Task: estimate the r²SCAN+U result for the (100) surface of Cu2Pa4O11 (space group C2/c).
Answer: surface energy 0.89 J/m²

Q: What does r2SCAN give for the (0001) surface of Y4Be4Al3Si (space group P-6m2)?
A: The surface energy is 1.49 J/m².

As measured, Y2O3 (cubic, Ia-3) has a mean surface energy of 1.66 J/m² (surface enthalpy).
Task: estimate the r2SCAN result for Y2O3(21-34) (space group R-3).
Answer: surface energy 1.32 J/m²

Task: estimate the r²SCAN+U result for the (0001) surface of Tl2NiMnO6 (space group R3).
Answer: surface energy 0.81 J/m²

Q: What does r2SCAN give for TlBaLaSi3O9(100) (space group Cc)?
A: The surface energy is 0.69 J/m².

Q: What does r2SCAN give for Hf2IrAl3(11-23) (space group R-3m)?
A: The surface energy is 2.03 J/m².

Task: estimate the r2SCAN result for TaB(112) (space group I4_1/amd).
Answer: surface energy 3.22 J/m²

Q: What does r2SCAN give for WC-type VN(20-21)?
A: The surface energy is 3.25 J/m².

Task: estimate the r²SCAN+rVV10 result for the (210) surface of TlBiTe2 (space group Fd-3m).
Answer: surface energy 0.40 J/m²

Task: estimate the r2SCAN result for Sr3In4Ga2As6(20-21) (space group P6_3mc) (remark: may be polar).
Answer: surface energy 0.70 J/m²

Q: What does r2SCAN give for the (110) surface of YB12 (space group Fm-3m) (another cut)?
A: The surface energy is 2.97 J/m².

Task: estimate the r2SCAN result for the (0001) surface of Ti2NbH7 (space group P-3m1).
Answer: surface energy 0.65 J/m²

Q: What does r2SCAN give for the (010) surface of NdLuSc2O6 (space group Pmc21)?
A: The surface energy is 1.43 J/m².

Task: estimate the r2SCAN result for Mo6IrGe(210) (space group Pm-3).
Answer: surface energy 2.90 J/m²

Task: estimate the r²SCAN+U result for MgFeScO4(0001) (space group R3m) (remark: may be polar).
Answer: surface energy 1.47 J/m²

Task: estimate the r2SCAN result for Ti2Ni-type Hf2Ni(311) (no spin).
Answer: surface energy 2.15 J/m²

Q: What does r2SCAN give for the (100) surface of Zn2AlO2N (space group Cmc21)?
A: The surface energy is 0.97 J/m².

Q: What does r2SCAN give for the (210) surface of hauerite (MnS2) (space group Pa-3) (remark: may be polar)?
A: The surface energy is 0.56 J/m².

Task: estimate the r2SCAN result for ZnBeSiO4(01-12) (space group R3).
Answer: surface energy 1.49 J/m²

Q: What does r2SCAN give for Ta9Ir8AuGa2Ge7(100) (space group Imm2) (remark: may be polar)?
A: The surface energy is 2.48 J/m².

Task: estimate the r2SCAN result for the (110) surface of SmAc3Be4O10 (space group P1).
Answer: surface energy 1.15 J/m²

Q: What does r2SCAN give for Sn2Ge3PI(011) (space group Fdd2) (remark: may be polar)?
A: The surface energy is 0.35 J/m².

Task: estimate the r2SCAN result for Ba2WO5(011) (space group Pca2_1).
Answer: surface energy 0.56 J/m²

Task: estimate the r2SCAN result for the (001) surface of Li2MgNb4O8 (space group P2/m).
Answer: surface energy 1.13 J/m²

Task: estimate the r2SCAN result for Hf2TiPt3Zn3(190) (space group Cmcm).
Answer: surface energy 1.71 J/m²

Task: estimate the r²SCAN+rVV10 result for TlSb2I3(10-1) (space group C2/m).
Answer: surface energy 0.19 J/m²

Q: What does r2SCAN give for Mg11Cu2Sb8(1-10) (space group P-1)?
A: The surface energy is 0.48 J/m².

Q: What does r2SCAN give for the (001) surface of CuGaSi2P4 (space group I-4) (remark: may be polar)?
A: The surface energy is 1.23 J/m².

Task: estimate the r2SCAN result for Y3Re5In(0001) (space group P6_3/mmc).
Answer: surface energy 1.56 J/m²

Q: What does r2SCAN give for the (010) surface of Sc4As3Te (space group Cmmm)?
A: The surface energy is 0.62 J/m².

Q: What does r2SCAN give for L12 LaSn3(221) (space group Pm-3m)?
A: The surface energy is 0.59 J/m².

Task: estimate the r2SCAN result for Zn3CrN4(230) (space group Pmn2_1) (no spin).
Answer: surface energy 1.13 J/m²